We ran r2SCAN+U on K₃Mn₂O₈ (R3̄m, rhombohedral) and found that its ρ is 2.95 g/cm3, its E_compound − E_competing phases is 43 meV/atom and its total density of states (TDOS) at E_F is 0.29 per eV per atom.

When Ti₃WMo₂B₄ (Amm2, orthorhombic) is calculated with DFT-r2SCAN, the ρ is 8.27 g/cm3, the E_compound − E_competing phases is 37 meV/atom, the cohesive energy per atom is 6.50 eV/atom and the total density of states (TDOS) at E_F is 0.34 per eV per atom.

We ran r2SCAN+rVV10 on TaNb₃V₄O₂₀ (Pm, monoclinic) and found that its ρ is 3.56 g/cm3, its E_compound − E_competing phases is 15 meV/atom and its cohesive energy per atom is 6.51 eV/atom.

We ran r2SCAN+rVV10 on Cs₂Sb₃Te₆ (C2/m, monoclinic) and found that its ρ is 5.23 g/cm3, its E_compound − E_competing phases is 48 meV/atom, its cohesive energy per atom is 2.73 eV/atom and its total density of states (TDOS) at E_F is 0.49 per eV per atom.

We ran DFT-r2SCAN on La₃Pd₄Si₄ (Immm, orthorhombic) and found that its ρ is 7.03 g/cm3, its E_compound − E_competing phases is 0 meV/atom, its cohesive energy per atom is 5.25 eV/atom and its total density of states (TDOS) at E_F is 0.68 per eV per atom.

When La₂₄Al₇TiO₄₈ (Cm, monoclinic) is calculated with DFT-HSE06, the ρ is 5.79 g/cm3 and the E_compound − E_competing phases is 26 meV/atom.

When YAsS (Pnma, orthorhombic) is calculated with r2SCAN+rVV10, the ρ is 5.27 g/cm3, the E_compound − E_competing phases is -81 meV/atom, the cohesive energy per atom is 5.33 eV/atom and the total density of states (TDOS) at E_F is 0.01 per eV per atom.

When Ti₆N₅ (C2/m, monoclinic) is calculated with DFT-PBEsol, the ρ is 5.33 g/cm3, the E_compound − E_competing phases is -37 meV/atom and the total density of states (TDOS) at E_F is 0.44 per eV per atom.

When potassium calcium bromide (Pnma, orthorhombic) is calculated with DFT-r2SCAN, the ρ is 3.18 g/cm3, the E_compound − E_competing phases is -7 meV/atom and the cohesive energy per atom is 3.59 eV/atom.

We ran r2SCAN+rVV10 on InNb₃O₉ (P2₁, monoclinic) and found that its ρ is 5.75 g/cm3, its E_compound − E_competing phases is 58 meV/atom and its cohesive energy per atom is 6.44 eV/atom.

We ran DFT-r2SCAN on ReAl (P4/nmm, tetragonal) and found that its ρ is 12.55 g/cm3, its E_compound − E_competing phases is -25 meV/atom, its cohesive energy per atom is 5.93 eV/atom and its total density of states (TDOS) at E_F is 0.15 per eV per atom.

When BiInO2 (P63/mmc) is calculated with r2SCAN+rVV10, the ρ is 8.88 g/cm3, the E_compound − E_competing phases is 58 meV/atom, the cohesive energy per atom is 4.11 eV/atom and the total density of states (TDOS) at E_F is 0.13 per eV per atom.

When Mo₂Ge₂C (P6₃/mmc, hexagonal) is calculated with DFT-r2SCAN, the ρ is 7.88 g/cm3, the E_compound − E_competing phases is 143 meV/atom, the cohesive energy per atom is 5.33 eV/atom and the total density of states (TDOS) at E_F is 0.43 per eV per atom.

We ran DFT-r2SCAN on HgNiO2 (R-3m) and found that its ρ is 9.51 g/cm3, its E_compound − E_competing phases is 12 meV/atom and its cohesive energy per atom is 3.48 eV/atom.

Measurements on GaN (F-43m) find a density of 6.095 g/cm³ (zincblende). Measurements on GaN (P63mc) find a cohesive energy of 206 kcal/mol. We ran r2SCAN+rVV10 on zinc-blende gallium nitride (F4̄3m, cubic) and found that its ρ is 6.15 g/cm3, its E_compound − E_competing phases is 7 meV/atom and its cohesive energy per atom is 4.62 eV/atom.

As measured, Sr (Fm-3m) has a density of 2.6 g/cm³ (α, fcc, 293 K). We ran vdW-DF3-opt2 on fcc strontium and found that its ρ is 2.81 g/cm3, its E_compound − E_competing phases is 0 meV/atom and its total density of states (TDOS) at E_F is 1.03 per eV per atom.